First-principles data

| Formula | Case | Functional | Remark | Result |
|---|---|---|---|---|
| uncovered (0001) face of cobalt | surface Co atom (bonded to 9 Co, and to Cl of the adsorbate; 0.1 Å above the adsorbate-free surface's top heavy atom; one of 6 alike) beside reacted AlCl3 (split into AlCl (on Co) and 2 × Cl (on Co)), adsorbed at a surface density of 1.19 × 10¹⁴ per cm² | RPBE ΔSCF on r²SCAN+rVV10 geometries | its lab check passed, but had no case like this; other products may be lower; about the mean of a spin-split line | binding energy offset of the cobalt 2p3/2 photoemission peak from the substrate's own peak -0.17 eV |
| bare CoSi2(111), ending in a Si-Co-Si trilayer | surface Co atom (bonded to 7 Si, and to Mo of the adsorbate; 0.6 Å below the adsorbate-free surface's top heavy atom) beside reacted Mo(CO)6 (split into C5MoO5 (on Co and Si) and CO (on Co)), coverage 0.91 per nm² | r²SCAN ΔSCF on r²SCAN+rVV10 geometries | its lab check passed, but had no case like this; other products may be lower | binding energy offset of the cobalt 2p3/2 photoemission peak from the substrate's own peak -0.18 eV; initial-state term of ΔE_B(Co 2p3/2) relative to the substrate line -0.09 eV; final-state contribution to the Co 2p3/2 core-level shift relative to the substrate peak -0.09 eV |